{"compound": "polar orthorhombic hafnia", "space_group": "No. 29", "system": "Ti_Hf–Mg_Hf, -1 charge state, S = 1/2, symmetry close to C1", "method": "r2SCAN on HSE06 geometries", "remark": "this charge is never the stable one; the electron may be partly the host's own", "summed spin population Σρ(Hf) [electrons]": -0.03, "summed spin population Σρ(Mg) [electrons]": -0.01, "summed spin population Σρ(O) [electrons]": 1.03, "summed spin population Σρ(Ti) [electrons]": 0.00}
{"compound": "HZO", "space_group": "No. 7", "system": "Y_Zr, spin-1/2 center of approximate C1 symmetry in the 0 charge state, polar o-phase, Hf and Zr ordered on alternate (001) planes", "method": "DD-PBE0 on HSE06 geometries", "remark": "a lower, rearranged state exists", "summed spin population Σρ(Hf) [electrons]": -0.03, "summed spin population Σρ(O) [electrons]": 1.04, "summed spin population Σρ(Y) [electrons]": 0.00, "summed spin population Σρ(Zr) [electrons]": -0.01}